DFT results

WSSe, two-dimensional crystal, +1% biaxial strain in its plane by PET-OMat-S (machine-learned potential) => ΔE vs. the undeformed cell 2.858 meV atom⁻¹, mean in-plane stress (σxx + σyy)/2 (negative in compression) 1.470 N/m
tetragonal SiO2 (#139), -2% uniaxial strain along [100] by Vashishta (force field) => ΔE vs. the undeformed cell 1.067 meV atom⁻¹, uniaxial stress σ (positive in tension) -0.883 GPa
rhombohedral Ca2Hg3Ge (#166), +1% uniaxial strain along [11-20] by PET-OMat-S (machine-learned potential) => ΔE vs. the undeformed cell 0.255 meV atom⁻¹, uniaxial stress σ (positive in tension) 0.331 GPa
Ba2TiSnO6 (P4/mmm), +3% uniaxial strain along [001], other dimensions held by PBE => ΔE vs. the undeformed cell 8.760 meV atom⁻¹, uniaxial stress σ (positive in tension) 6.607 GPa
monoclinic HfSnS3Se (#8), -1% biaxial strain in the (001) plane by PBE+D3(BJ) => ΔE vs. the undeformed cell 1.459 meV atom⁻¹, average in-plane stress (tensile positive) -0.956 GPa
monoclinic ordered AlTa0.5Nb0.5O4 (#8), +1.5% biaxial strain in the (001) plane by PBE => ΔE vs. the undeformed cell 5.677 meV atom⁻¹, average in-plane stress (tensile positive) 5.185 GPa
tetragonal ordered Ge0.75Sn0.25 (#115), +2.4% uniaxial strain along [110], other dimensions held by GFN1-xTB (tight binding) => ΔE vs. the undeformed cell 4.580 meV atom⁻¹, uniaxial stress σ (positive in tension) 2.296 GPa
Ti2Pt2SiGe (P-4m2), -3.6% uniaxial strain along [100], other dimensions held by r2SCAN => ΔE vs. the undeformed cell 20.66 meV atom⁻¹, uniaxial stress σ (positive in tension) -10.92 GPa
tetragonal Fe3Co2 (#139), +1.5% biaxial strain in the (001) plane by MEAM (force field) => ΔE vs. the undeformed cell 3.021 meV atom⁻¹, average in-plane stress (tensile positive) 2.804 GPa
trigonal ordered InTe0.375Se0.375S0.25 (#156), +1.2% uniaxial strain along [1-100] by PBE+D3(BJ) => ΔE vs. the undeformed cell 0.664 meV atom⁻¹, uniaxial stress σ (positive in tension) 0.587 GPa
Sb2Te2Se, two-dimensional crystal, +1% biaxial strain in its plane by PBEsol => ΔE vs. the undeformed cell 0.779 meV atom⁻¹, mean in-plane stress (σxx + σyy)/2 (negative in compression) 0.336 N/m
orthorhombic GeWO5 (#51), +1.5% uniaxial strain along [100] by PBE => ΔE vs. the undeformed cell 1.839 meV atom⁻¹, uniaxial stress σ (positive in tension) 3.675 GPa